Mo8Ru (I4/mmm, tetragonal), (110) facet, 13.2 Å film
functional: HISS
remark: doubtful
density of states within about 0.2 eV of the Fermi level: 0.653 states/eV per atom

Ga4PAsSb2 (Amm2), neutral Ga vacancy (next to 1 As, 1 P and 2 Sb), 32-atom cell, from the pure elements
functional: r2SCAN+D4
remark: doubtful
formation energy: 2.7 eV

LaPtSbO6 (P312, trigonal), neutral antimony self-interstitial, 54-atom cell
functional: r2SCAN+D3(BJ)
net spin moment of the cell: 1 μB
largest spin moment on one atom: 0.211 μB

CaCl2-type PtO2, (110) facet, 9.5 Å film
functional: HSE06 hybrid DFT
remark: doubtful: it includes the strain energy of another functional's geometry
surface energy: 1.7 J/m²

RuH (Fm-3m)
functional: r2SCAN meta-GGA
formation energy: 0.1 eV per atom

δ-Pd2Al3 (P-3m1, trigonal)
functional: OFR2
density of states within about 0.4 eV of the Fermi level: 0.237 states/eV per atom

Zr8C5N3 (R-3m, rhombohedral), substitutional phosphorus impurity at the carbon site (site 1 of 3), 10% P
functional: DFT (PBEsol)
density of states within about 0.4 eV of the Fermi level: 0.251 states/eV per atom

SrW2O6 (C2/m), (010) surface, 13.2 Å film
functional: r2SCAN meta-GGA
computed band gap: 1.7 eV

Ga5AlAs2Sb4 (Pmm2, orthorhombic), substitutional tin impurity at the antimony site (site 4 of 4), 1 in 8
functional: HSE06 hybrid DFT
remark: doubtful: it includes the strain energy of another functional's geometry
substitution energy: 1.1 eV

RaCd2P2 (P-3m1), (11-20) surface, 4.4 Å film
functional: DFT (PBEsol)
electron affinity: 2.9 eV

Y2Pt (Pnma), (001) surface, 4.4 Å film
functional: DFT (PBEsol)
surface energy: 0.9 J/m²

Pt5AlSn (P4/mmm, tetragonal), neutral platinum-on-tin antisite defect, 28-atom cell, from the pure elements
functional: PET-OMat-S (machine-learned potential)
formation energy: 1.5 eV

BaSrTa2N2O4 (Cm)
functional: vdW-DF3-opt1
mean electron effective mass: 0.41 electron masses

In2GaSe2S (P3m1, trigonal), neutral missing indium atom (next to 1 Ga and 3 S), 36-atom cell
functional: HSE06+D3(BJ)
remark: doubtful
net spin moment of the cell: 0.500 μB
largest spin moment on one atom: 0.050 μB

ordered GaP0.25As0.5Sb0.25 (P-42m, tetragonal), neutral phosphorus-on-arsenic antisite defect, 32-atom cell, from the pure elements
functional: MACE-MPA-0 (machine-learned potential)
formation energy: -0.1 eV

Mg2HfO4 (C2/m, monoclinic), (100) facet, 15.8 Å film
functional: DFT-LDA
remark: doubtful: it includes the strain energy of another functional's geometry
surface energy: 0.9 J/m²

Y4RhAl (F-43m), Ag substituting for Rh, 1 in 4
functional: DFT (PBEsol)
density of states within about 0.4 eV of the Fermi level: 0.920 states/eV per atom

NbTi5Si6 (Immm, orthorhombic), substitutional aluminum impurity at the silicon site (site 1 of 3), 1 in 12
functional: r2SCAN meta-GGA
density of states within about 0.4 eV of the Fermi level: 0.538 states/eV per atom

Ga4B3As7 (Cm, monoclinic), neutral missing gallium atom (site 3 of 4), 42-atom cell
functional: r2SCAN meta-GGA
remark: doubtful
net spin moment of the cell: 0.442 μB
largest spin moment on one atom: 0.103 μB

CdIn4As4Se (R3m, rhombohedral), substitutional sulfur impurity at the arsenic site (site 1 of 4), 1 in 16
functional: DFT (PBEsol)
remark: doubtful
substitution energy: -0.4 eV

Rb2VCl5Br (I4mm), neutral V interstitial, 36-atom cell
functional: r2SCAN+D3(BJ)
remark: doubtful: the run may have ended in a false, metastable or unconverged electronic or spin state
density of states within about 0.4 eV of the Fermi level: 0.363 states/eV per atom
largest spin moment on one atom: 2.152 μB

FeIr2Co4 (Amm2, orthorhombic)
functional: DFT (PBEsol)
volume: 12 Å³ per atom

GaAl2As3 (Pm), neutral As vacancy (site 1 of 6), 24-atom cell
functional: HSE06 hybrid DFT
remark: doubtful
computed widest gap near the Fermi level: 0.325 eV
net spin moment of the cell: 0.000 μB
largest spin moment on one atom: 0.000 μB

Nb3WMo2 (Imma, orthorhombic), (001) facet, 20.3 Å film
functional: HSE06 hybrid DFT
work function: 4.7 eV